compound & space group & case & theory & surface formation energy [J/m^2] \\
\hline
orthorhombic HfNb2C2 & Immm & (010) face & r2SCAN+rVV10 & 2.45 \\